Calculated properties

PBEsol run on Ti2WSi6 in C222 finished: lattice parameter a = 4.676 Å, cell length b = 8.093 Å, lattice constant c = 6.482 Å, density = 6.065 g/cc, average nearest-neighbour interatomic distance = 2.533 Å, minimum nearest-neighbour distance = 2.520 Å
r2SCAN+D3(BJ) run on 3R-MoSSe in R3m finished: lattice parameter a = 3.237 Å, lattice constant c = 18.93 Å, density = 6.003 g/cc, average nearest-neighbour interatomic distance = 2.445 Å, avg. interlayer spacing = 6.311 Å
PBE+D3(BJ) run on NbWS3Se in P3m1 finished: lattice parameter a = 3.258 Å, lattice constant c = 12.12 Å
PBE run on ScAlCl6 in R-3, Ti substituting for Al, 1 in 4 finished: lattice parameter a = 6.254 Å, lattice constant c = 16.72 Å, average distance from the impurity site to the 6 nearest atoms = 2.420 Å, relative change in mean atomic volume = 1.156 %
PBEsol run on Cu2TlSe2 in I4/mmm finished: lattice parameter a = 3.782 Å, lattice constant c = 14.13 Å, density = 8.046 g/cc, average nearest-neighbour interatomic distance = 2.618 Å, minimum nearest-neighbour distance = 2.439 Å; vs experimental value: a = 3.857, c = 14.038 Å
PBE run on HfSn3S8 in R-3m finished: lattice parameter a = 7.469 Å, lattice constant c = 18.12 Å
r2SCAN run on Hf3ZrO8 in P-4m2 finished: lattice parameter a = 3.583 Å, lattice constant c = 10.42 Å
PBEsol run on Ge5S2Te3 in Cm, Al substitutional on Ge (site 5 of 5), Al doping level: 6.67% finished: lattice parameter a = 7.208 Å, cell length b = 4.013 Å, lattice constant c = 16.28 Å, average distance from the impurity site to the 6 nearest atoms = 2.873 Å, relative change in mean atomic volume = -0.429 %